According to HSE06, Bi2BaNa4 (#166) has a calculated minimum vertical gap between the valence and conduction bands of 0.67 eV.

At the HSE06 level, CdLaCsTe3 (#63) shows a calculated minimum vertical gap between the valence and conduction bands of 2.46 eV.